Computed values

With DFT (r2SCAN), we obtain for S migration by the vacancy mechanism in Y2O3 in Ia-3 (bixbyite, on O's site, paired with a vacancy of O, charge +2) a 3D migration barrier of 2.77 eV. Calculations on hydrogen interstitial migration in anatase TiO₂ (singly positive) with hybrid DFT (HSE06) yield a migration barrier within the (0 0 1) plane of 0.51 eV. With DFT (r2SCAN), we obtain for aluminum interstitial migration in zinc-blende GaAs (triply positive) a 3D migration barrier of 0.92 eV. Calculations on molybdenum interstitial migration in bulk 2H-WSe₂ (doubly positive, unpaired electrons: 4) with DFT (r2SCAN) (remark: r2SCAN's barrier changed by -0.13 eV from the smaller supercell to the larger, so it may not be converged in the cell's size) yield a migration barrier within the (0 0 1) plane of 0.92 eV and an upper bound to the energy barrier for migration in three dimensions of 3.35 eV.